| Crystal | Symmetry | System | Functional | Remark | Result |
|---|---|---|---|---|---|
| SiO2 on 4H-SiC(11-20) | - | Si atom (bonded to 2 O at 1.64 to 1.77 Å and 2 C at 1.86 to 1.88 Å; 3.2 Å from the defect's centre; 0.7 Å into the 4H-SiC from the interface) at a Si vacancy (charge +2; 0.7 Å into the 4H-SiC from the interface) in a stack | HSE06 ΔSCF | atoms' shifts narrowly missed their lab check; one small model of the interface; includes a wider rearrangement of the stack; atoms move off their sites; the frozen core made Si's shifts 12% too large in test molecules | Si 2p core-level shift relative to the same atom in the defect-free structure 2.14 eV |
| m-HfO2(001) on a-SiO2 | - | Si atom (bonded to 3 O at 1.61 to 1.65 Å and 1 Si at 2.37 Å; 1.4 Å from the defect's centre; 4.2 Å into the amorphous SiO2 from the interface) at an O vacancy (charge 0; 4.6 Å into the amorphous SiO2 from the interface) in a stack | PBEsol ΔSCF on HSE06 geometries | atoms' shifts narrowly missed their lab check; one small model of the interface; the frozen core made Si's shifts 12% too large in test molecules | Si 2p core-level shift relative to the same atom in the defect-free structure -0.66 eV; Si 2p binding-energy shift excluding final-state screening, vs. the same atom with no defect -0.25 eV; final-state component of the Si 2p CLS vs. the same atom in the defect-free cell -0.41 eV |
| SiO2/Si3N4 | - | Si atom (bonded to 4 O at 1.66 to 1.79 Å and 1 N at 1.71 Å; bonded to the added O; 0.2 Å into the amorphous SiO2 from the interface) at interstitial O (charge -2; 0.8 Å into the amorphous SiO2 from the interface) in a stack | r2SCAN ΔSCF on HSE06 geometries | atoms' shifts narrowly missed their lab check; one small model of the interface; atoms move off their sites; the frozen core made Si's shifts 12% too large in test molecules; includes this model's interface dipole | ΔEB(Si 2p) referenced to the average line position inside the a-Si3N4 layer without the defect -1.32 eV |
| Si3N4 on (001)-oriented Si | - | Si atom (bonded to 1 H at 1.48 Å, 1 N at 1.80 Å and 2 Si at 2.41 to 2.47 Å; bonded to the added H; 0.5 Å into the Si from the interface) at interstitial H (charge -1; 1.0 Å into the Si from the interface) in a stack | PBEsol ΔSCF on HSE06 geometries | atoms' shifts narrowly missed their lab check; one small model of the interface; the frozen core made Si's shifts 12% too large in test molecules | ΔBE(Si 2p) vs. the interior mean of defect-free Si 0.08 eV; initial-state (IS) core-level shift ΔEIS of Si 2p, with the mean binding energy inside the defect-free silicon taken as zero -0.24 eV; contribution of final-state effects to ΔEB(Si 2p), measured from the mean EB inside the Si without the defect 0.32 eV |
| SiO2 on (110)-oriented Si | - | Si atom (bonded to 2 O at 1.61 to 1.62 Å, 1 N at 1.70 Å and 1 Si at 2.33 Å; bonded to the added N; 1.3 Å into the amorphous SiO2 from the interface) at a Si dangling bond (backed by two O and one Si) with added NH2 (charge 0; 1.7 Å into the amorphous SiO2 from the interface) in a stack | HSE06 ΔSCF | atoms' shifts narrowly missed their lab check; one small model of the interface; the frozen core made Si's shifts 12% too large in test molecules; includes this model's interface dipole | ΔBE(Si 2p) vs. the interior mean of defect-free Si 2.02 eV |
| SiO2/strained-Si0.75Ge0.25(001) (in-plane lattice constant of Si) | - | Si atom (bonded to 3 O at 1.63 to 1.65 Å and 1 Si at 2.38 Å; 2.2 Å from the defect's centre; 0.1 Å into the amorphous SiO2 from the interface) at a Si vacancy (charge 0; 2.0 Å into the Si0.75Ge0.25 from the interface) in a stack | HSE06 ΔSCF | atoms' shifts narrowly missed their lab check; one small model of the interface; the alloy is an ordered stand-in; atoms move off their sites; the frozen core made Si's shifts 12% too large in test molecules; includes this model's interface dipole | Si 2p binding energy minus its average over interior sites of the Si0.75Ge0.25 without the defect 2.93 eV |
| 4H-SiC | P63mc | Al on Si's site next to O on C's site, 4H polytype, charge -1, on the Si site with 4 C at 1.88 to 1.89 Å and the C site with 4 Si at 1.88 to 1.90 Å, atom: Si with 1 O at 1.75 Å and 3 C at 1.86 to 1.89 Å, 1.8 Å from the defect | PBEsol ΔSCF on r2SCAN geometries | such values missed their lab check; the frozen core may make Si's shifts 10 to 20% too large | silicon 2p core-electron binding energy minus its value at the same site in the defect-free lattice 0.36 eV; Si 2p core-level binding energy shift relative to the average over Si sites in the perfect crystal 0.34 eV |
| coherent epitaxial Si0.5Ge0.5 film on Si(001) | - | Si atom (bonded to 4 Si at 2.34 to 2.43 Å; 2.3 Å from the defect's centre; 2.0 Å into the Si from the interface) at a Si vacancy (charge -1; spin moment 1 μB; 3.4 Å into the Si from the interface) in a stack | r2SCAN ΔSCF on HSE06 geometries | atoms' shifts narrowly missed their lab check; one small model of the interface; the mean of any spin-split line; atoms move off their sites; the frozen core made Si's shifts 12% too large in test molecules; includes this model's interface dipole | Si 2p binding energy minus its average over interior sites of the Si0.5Ge0.5 without the defect -0.36 eV |
| SiO2/GaN(1-100) interface | - | Si atom (bonded to 4 O at 1.58 to 1.67 Å; 2.8 Å from the defect's centre; 1.8 Å into the amorphous SiO2 from the interface) at an N vacancy with added 2 H (charge +3; 0.3 Å into the amorphous SiO2 from the interface) in a stack | r2SCAN ΔSCF on HSE06 geometries | atoms' shifts narrowly missed their lab check; one small model of the interface; atoms move off their sites; the passivant doesn't stay bonded at the defect; a lower structure may be missing; the frozen core made Si's shifts 12% too large in test molecules | Si 2p core-level shift relative to the same atom in the defect-free structure 1.69 eV |
| hexagonal BN | - | Si-on-B substitution adjacent to an Al-on-B substitution, at the measured lattice, charge +1, atom: Si with 4 N at 1.63 to 1.98 Å, part of the defect | HSE06 ΔSCF on r2SCAN geometries | such values missed their lab check; the frozen core may make Si's shifts 10 to 20% too large | ΔEB(Si 2p) relative to Si_B (q = +1) -0.37 eV |
| HfO2/SiO2 on Si(001) | - | Si atom (bonded to 3 O at 1.61 to 1.65 Å and 1 Si at 2.38 Å; 1.3 Å from the defect's centre; 1.7 Å into the amorphous SiO2 from the SiO2/HfO2 interface nearest the channel's upper face) at an O vacancy (charge 0; 1.6 Å into the amorphous SiO2 from the SiO2/HfO2 interface nearest the channel's upper face) in a stack | r2SCAN ΔSCF on HSE06 geometries | atoms' shifts narrowly missed their lab check; one small model of the interface; the frozen core made Si's shifts 12% too large in test molecules; includes this model's interface dipole | ΔBE(Si 2p) vs. the interior mean of defect-free Si 3.02 eV |
| Hf0.5Zr0.5O2/SiO2 gate stack on Si(001) | - | Si atom (bonded to 3 O at 1.62 to 1.65 Å and 1 Si at 2.42 Å; 1.6 Å from the defect's centre; 2.6 Å into the amorphous SiO2 from the Si/SiO2 interface at the channel's lower face) at an O vacancy (charge 0; 2.3 Å into the amorphous SiO2 from the SiO2/Hf0.5Zr0.5O2 interface nearest the channel's lower face) in a stack | HSE06 ΔSCF | atoms' shifts narrowly missed their lab check; one small model of the interface; includes a wider rearrangement of the stack; the frozen core made Si's shifts 12% too large in test molecules; includes this model's interface dipole | ΔBE(Si 2p) vs. the interior mean of defect-free Si 2.94 eV |
| (100)-oriented orthorhombic Hf0.5Zr0.5O2 on amorphous SiO2 | - | Si atom (bonded to 3 O at 1.63 to 1.70 Å and 1 Si at 2.40 Å; 1.3 Å from the defect's centre; 0.7 Å into the amorphous SiO2 from the interface) at an O vacancy (charge 0; 1.9 Å into the amorphous SiO2 from the interface) in a stack | r2SCAN ΔSCF on HSE06 geometries | atoms' shifts narrowly missed their lab check; one small model of the interface; the alloy is an ordered stand-in; the frozen core made Si's shifts 12% too large in test molecules | ΔEB(Si 2p) referenced to the average line position inside the a-SiO2 layer without the defect -0.67 eV |
| Si4O5N2 on Si(001) | - | Si atom (bonded to 1 O at 1.68 Å and 3 Si at 2.33 to 2.44 Å; bonded to the added O; 0.9 Å into the Si from the interface) at a Si dangling bond (backed by three Si, a model of the Pb1 centre) with added O (charge +1; 0.5 Å into the Si from the interface) in a stack | HSE06 ΔSCF | atoms' shifts narrowly missed their lab check; one small model of the interface; the frozen core made Si's shifts 12% too large in test molecules | Si 2p core-level shift relative to the same atom in the defect-free structure 1.59 eV |
| amorphous SiO2 on monolayer MoS2 | - | Si atom (bonded to 4 O at 1.58 to 1.76 Å; 2.3 Å from the defect's centre; 2.9 Å into the amorphous SiO2 from the interface) at an O vacancy (charge +2; 2.7 Å into the amorphous SiO2 from the interface) in a stack | HSE06 ΔSCF on HSE06+D3(BJ) geometries | atoms' shifts narrowly missed their lab check; one small model of the interface; atoms move off their sites; not converged with the cell's size; the frozen core made Si's shifts 12% too large in test molecules | ΔEB(Si 2p) referenced to the average line position inside the a-SiO2 layer without the defect 1.58 eV |
| HfO2/SiO2 on s-Si0.75Ge0.25(001) (pseudomorphic to Si) | - | Si atom (bonded to 1 H at 1.48 Å, 2 Si at 2.32 to 2.33 Å and 1 Ge at 2.38 Å; bonded to the added H; 1.6 Å into the Si0.75Ge0.25 from the Si0.75Ge0.25/SiO2 interface at the channel's upper face) at a Si vacancy with added 3 H (charge 0; spin moment 1 μB; 2.9 Å into the Si0.75Ge0.25 from the Si0.75Ge0.25/SiO2 interface at the channel's upper face) in a stack | HSE06 ΔSCF | atoms' shifts narrowly missed their lab check; one small model of the interface; the alloy is an ordered stand-in; the mean of any spin-split line; the frozen core made Si's shifts 12% too large in test molecules | Si 2p binding energy minus its average over interior sites of the Si0.75Ge0.25 without the defect -0.10 eV |
| Si3N4/Al0.25Ga0.75N stack with interfaces on the polar Al0.25Ga0.75N faces | - | Si atom (bonded to 3 N at 1.73 to 2.10 Å and 1 Ga at 2.53 Å; 2.5 Å from the defect's centre; 1.7 Å into the amorphous Si3N4 from the interface at the metal face (0001) of Al0.25Ga0.75N) at a Ga dangling bond (backed by three N) (charge -1; 0.5 Å into the Al0.25Ga0.75N from the interface at the metal face (0001) of Al0.25Ga0.75N) in a stack | r2SCAN ΔSCF on HSE06 geometries | atoms' shifts narrowly missed their lab check; one small model of the interface; the defect has rebonded away from its first site; the frozen core made Si's shifts 12% too large in test molecules | ΔEB(Si 2p) referenced to the average line position inside the a-Si3N4 layer without the defect -0.96 eV |